Computed values

crystal; symmetry; functional; remark; formation energy per atom [eV atom⁻¹]
Fe6Co2Pt3Ni; Amm2, no. 38; PBEsol; -; -0.08
Pb3ZnS2Se2; P3m1; LDA; doubtful: it includes the strain energy of another functional's geometry; -0.38
K2AgCoCl6; P-3m1, no. 164; r2SCAN; -; -1.35
YAuTe2; R-3m, no. 166; r2SCAN; -; -0.83
Li3WO3H3; R3, no. 146; vdW-DF; -; -1.49
Ca2ScPt7P3; I-4m2; HSE06; -; -1.20
Zr3Fe2Co; P4/mmm, no. 123; SevenNet-l3i5 (machine-learned potential); -; -0.26
Sb10Te3; R-3m; PET-MAD-S 1.6 (machine-learned potential); doubtful: it includes the strain energy of another functional's geometry; -0.05